formula	symmetry	method	vibrational free energy (50 K) [meV/atom]	vibrational free energy (100 K) [meV/atom]	vibrational free energy (200 K) [meV/atom]	vibrational free energy (298 K) [meV/atom]	vibrational free energy (600 K) [meV/atom]	vibrational free energy (1000 K) [meV/atom]
Rb3I2Cl	P-3m1	r2SCAN+rVV10	11	0.0	-38	-88	-287	-610
Zn3Ti3N	#227	r²SCAN	45	43	31	9	-99	-300
VFeSe2	#115	r2SCAN+rVV10	33	30	11	-18	-148	-381
V2CaO4	#14	r2SCAN+U	69	68	62	49	-26	-182
HoCr2Si2	I4/mmm	r²SCAN	43	41	27	4	-107	-314
Fe3(BO3)F3	P63/m	r2SCAN+U	71	70	60	44	-44	-213
Rb2CeSc2S6	C2/m	r2SCAN+rVV10	34	30	12	-17	-147	-379
GaIn7P8	#216	r2SCAN+rVV10	39	35	17	-10	-136	-360
VBa2Se4	#11	r2SCAN+rVV10	23	16	-12	-50	-213	-488
VInF4	#15	r2SCAN+U	45	41	25	-1	-120	-335
PtScP	#62	r²SCAN	37	33	16	-12	-138	-364
Zr3Rh4	R-3	r²SCAN	25	20	-2	-36	-182	-437
AgLaCaTe2Se	#63	r2SCAN+rVV10	18	11	-18	-58	-228	-512
AgCoCr4Se8	F-43m	r²SCAN	31	27	8	-21	-155	-392
PdZnSr3O6	#167	r²SCAN	53	51	40	19	-81	-272
molybdenum oxytrifluoride	#8	r2SCAN+U+rVV10	63	61	50	31	-63	-244
barium tellurate	#14	r²SCAN	64	62	50	30	-66	-249
AlCs3Ge2O7	#15	r²SCAN	61	57	40	16	-96	-300
HfBaGe2O7	#5	r²SCAN	68	66	55	37	-53	-228
SrSiTeO6	P312	r²SCAN	81	80	72	59	-15	-166
MnZnMg2O4	#121	r2SCAN+U	66	65	57	41	-42	-208
AlCaSr2O4F	#69	r²SCAN	58	56	45	25	-72	-258
Y4GeTe4	#12	r2SCAN+rVV10	22	16	-8	-45	-201	-467
CaZrAs2O8	#119	r²SCAN	75	74	66	51	-29	-190
BaLa2O4	Pnma	r²SCAN	41	38	22	-4	-123	-340
Sr2Ag(PO4)2	C2/m	r²SCAN	79	77	66	48	-40	-210
Rb2Co(H2P2O7)2·2H2O	#2	r2SCAN+U	143	141	132	118	47	-91
Y5Ir2O12	C2/m	r²SCAN	62	61	52	35	-54	-227
In2Mg4N	#141	r²SCAN	40	37	21	-5	-125	-342
ScYLa2Se6	#14	r2SCAN+rVV10	24	19	-5	-41	-193	-455
double perovskite SnMgLa2O6	-	r²SCAN	59	57	47	29	-64	-244
Mg3InGaO6	R3m	r²SCAN	71	70	63	49	-27	-184